Computed values

orthorhombic ordered Hf0.5Zr0.5O2 (space group No. 59) | DFT-PBE | a-axis length: 3.605 angstrom | lattice constant b: 3.606 angstrom | c: 10.51 angstrom | ρ_calc: 8.113 g/cm3 | mean nearest-neighbor separation: 2.072 angstrom | shortest interatomic distance: 2.067 angstrom
Sn3Se5S, 2D sheet | HSE06@PBE | calculated electronic band gap: 1.5 eV
orthorhombic Mo2Si3C5 (space group No. 44) | r²SCAN+rVV10 | mean atomic volume: 11 Å³/atom
rhombohedral SnGeSeTe(11-20) (space group No. 160), film 4.2 angstroms in thickness | DFT-PBEsol | VBM depth below vacuum: 4.7 eV
LiAg2 (space group P-3m1), (0001) surface, 13.7 Å film | DFT-PBE | electron work function: 4.0 eV
monoclinic In4GaP2Sb3 (space group No. 8) | PW91 (remark: doubtful: it includes the strain energy of another functional's geometry) | enthalpy of formation: -0.2 eV/atom
orthorhombic titanium tantalum silicide TiTaSi4(110) (space group No. 22), film 6.2 angstroms in thickness | DFT-PBEsol | calculated electronic band gap: 0.0 eV
trigonal Al3PAsSb (space group No. 156) | HSE06+D3(BJ) | calculated minimum direct energy gap: 1.377 eV
orthorhombic ordered Cd0.5Zn0.5Sb2 (space group No. 22) | vdW-DF-cx (remark: doubtful) | N(E) within ~0.2 eV of EF: 0.056 states/eV per atom
ordered Hf0.5Ti0.5Se2, Zr atom occupying a Hf lattice site in a sheet, substituted fraction x = 1/6 | DFT-r2SCAN | a-axis length: 3.680 angstrom | lattice constant b: 6.374 angstrom | distance between the outermost atomic planes: 3.114 angstrom | avg. dopant–NN distance (6 neighbors): 2.675 angstrom | areal strain based on area per atom: 0.172 %
GdYN2 (space group P4/mmm) | PET-OMat-S (machine-learned potential) | enthalpy of formation: -1.7 eV/atom
inverse spinel magnesium orthostannate (space group No. 74), In atom occupying a Sn lattice site, substituted fraction x = 1/4 | DFT (LDA) (remark: doubtful: it includes the strain energy of another functional's geometry) | substitution energy E_sub: 2.8 eV
monoclinic ordered AlAs0.8Sb0.2 (space group No. 8), P atom occupying an As lattice site (site 1 of 4), substituted fraction x = 1/12 | DFT-PBE | a-axis length: 7.120 angstrom | lattice constant b: 4.112 angstrom | c: 16.96 angstrom | avg. dopant–NN distance (4 neighbors): 2.430 angstrom | change in average atomic volume: -0.832 %
hexagonal Cu2SnBi intermetallic (space group No. 187), As atom occupying a Sn lattice site, substituted fraction x = 1/8 | DFT-PBE | a-axis length: 4.302 angstrom | c: 5.143 angstrom | avg. dopant–NN distance (6 neighbors): 2.677 angstrom | change in average atomic volume: -1.016 %
WC-type tantalum nitride(11-20), film 10.3 angstroms in thickness | DFT-PBE | mean nearest-neighbor separation: 2.174 angstrom | distance between the top and bottom atomic planes of the slab: 8.679 angstrom | shortest interatomic distance: 2.066 angstrom
orthorhombic Ge2SiC (space group No. 25), P atom occupying a C lattice site, 25% P-doped | GFN1-xTB (tight binding) (remark: doubtful: the cells may differ in a second way, such as a distortion that only some of them made, so their differences needn't come from the stated change) | N(E) within ~0.4 eV of EF: 0.177 states/eV per atom
rhombohedral MnBi2Se2Te2 (space group No. 160) | MACE-MPA-0+D3(BJ) (machine-learned potential) (remark: without LO-TO splitting) | highest-frequency Γ mode without LO–TO splitting: 180 cm⁻¹
rhombohedral ordered Ge0.5Si0.5C (space group No. 160), neutral interstitial Cu atom, 28-atom supercell, elemental reference states | DFT-PBEsol (remark: doubtful: it includes the strain energy of another functional's geometry) | formation enthalpy: 4.0 eV
bct Sn (space group I4/mmm), Pb substituting for Sn, 3.12% Pb | r²SCAN+rVV10 | N(E) within ~0.4 eV of EF: 0.522 states/eV per atom
HfPt2SeTe5 (space group P3m1), Bi substituting for Te (site 4 of 5), 1 in 20 | PET-OMAD-S (machine-learned potential) (remark: doubtful: it includes the strain energy of another functional's geometry) | substitution energy E_sub: 0.1 eV
hexagonal molybdenum mononitride(10-10) (space group No. 194), film 12.4 angstroms in thickness | DFT-PBE | surface energy γ: 2.0 J/m2
rhombohedral lead cadmium telluride PbCdTe2 (space group No. 166), neutral antisite Pb on the Cd sublattice, 28-atom supercell, elemental reference states | DFT-PBEsol | formation enthalpy: -0.2 eV
monoclinic manganese nickel chloride MnNi2Cl6 (space group No. 12), 2D sheet, 1-layer slab | rev-vdW-DF2 | net magnetic moment μ: 1.0 μ_B/atom
CdSnS3 (space group R-3), Bi substituting for Cd, 1 in 6 | PBEsol+D3(BJ) (remark: doubtful: it includes the strain energy of another functional's geometry) | substitution energy E_sub: 0.9 eV
rhombohedral Mg4Ti2SiGeO12 (space group No. 146) | DFT-HSE06 | calculated electronic band gap: 4.9 eV
MoPt2-type VPt2(001) (space group No. 71), film 16.9 angstroms in thickness | DFT (LDA) | N(E) within ~0.2 eV of EF: 1.059 states/eV per atom
cubic YTh3 intermetallic (space group No. 221) | PET-MAD-S 1.6 (machine-learned potential) | Hill shear modulus: 23.36 GPa | VRH Young's modulus: 58.56 GPa | max. Γ phonon freq. (computed cell): 119.1 cm⁻¹ | alloy formation energy referenced to the Fm-3m phases of thorium and yttrium: -14.09 meV atom⁻¹ | ν_VRH: 0.254 | polycrystalline longitudinal sound velocity: 2.627 km s⁻¹
monoclinic aluminum tantalate(001) (space group No. 12), film 6.2 angstroms in thickness | DFT-PBE | EA: 2.4 eV
cubic silver oxide(111), film 5.6 angstroms in thickness | DFT-PBE | mean nearest-neighbor separation: 2.086 angstrom | distance between the top and bottom atomic planes of the slab: 4.290 angstrom | shortest interatomic distance: 2.055 angstrom
nickeline (NiAs) (space group P63/mmc), (10-10) surface, 12.6 Å film | DFT-PBE | electron work function: 4.9 eV
Cu3Au-type MnNi3, Co atom occupying a Mn lattice site, substituted fraction x = 1/8 | DFT-PBEsol | M_tot per cell: 39.68 Bohr magnetons | highest spin magnetic moment among all atomic sites: 3.311 Bohr magnetons
CoCu3Al2 (space group R-3m), (11-20) surface, 5.8 Å film | DFT-PBEsol | surface energy γ: 1.4 J/m2